bixbyite In2O3 (space group Ia-3), vanadium (V, which isn't a vacancy) on In's site, charge +1, spin 1/2, on the In site with 6 O at a mean 2.19 Å, about C2 symmetry, nucleus: O with 1 V at 1.92 Å and 3 In at 2.26 to 2.31 Å, 1.92 Å from the atom with the most spin, mean of 2 alike / DFT-HSE06 / ¹⁷O Fermi contact term: 1.70 MHz / ¹⁷O anisotropic hfi parameter (A∥ − a)/2: -4.29 MHz / ¹⁷O CQ: 2.43 MHz / EFG asymmetry parameter η: 0.19 / Voronoi spin population of the atom: 0.010 electrons / site-projected net spin of p character (PAW sphere): -0.002 electrons
ordered Hf0.5Zr0.5O2 (space group Pc, #7), Ta-on-Hf substitution, polar orthorhombic phase, Hf and Zr in alternate (001) planes, charge -1, spin 1, about C1 symmetry, nucleus: O with 2 Zr at 2.12 to 2.25 Å, 1 Hf at 2.16 Å and 1 Ta at 2.17 Å, 2.17 Å from the atom with the most spin / DD-PBE0 on HSE06 geometries / ¹⁷O Fermi contact term: 0.37 MHz / ¹⁷O anisotropic hfi parameter (A∥ − a)/2: 2.19 MHz / ¹⁷O CQ: -1.69 MHz / Voronoi spin population of the atom: 0.078 electrons